- carborundum (P-6m2), at 2 GPa: r2SCAN+rVV10 volume strain εV -5.561 %
- AlCoIrNb (F-43m): HSE06 Poisson's ratio from the Hill-averaged bulk and shear moduli 0.298, longitudinal acoustic velocity (polycrystalline average) 5.807 km/s, S-wave velocity of the polycrystalline material 3.113 km/s, elastic Debye temperature θD 425.8 K
- SnSc4C2Sb (P-6m2): PET-OMAD-S (machine-learned potential) (remark: without LO-TO splitting) ω_max(Γ) 504 cm-1
- Zr4BN3 (Pm-3m): r2SCAN lowest optical phonon frequency at Γ (imaginary shown as negative) 202.5 cm-1
- AgPdTi6 (Pm-3): HSE06 density of states within about 0.2 eV of the Fermi energy 0.641 states/eV per atom
- MnRh2Ga (Fm-3m): HSE12 lowest optical phonon frequency at Γ (imaginary shown as negative) 195.1 cm-1
- CrC4 (P4/mnc): PBEsol+SOC magnetic moment per atom 0.47 μ_B/atom
- Ti2PdAu3 (P4mm), on the lattice of Zr2PdAu3: HSE06 density of states within about 0.2 eV of the Fermi energy 0.330 states/eV per atom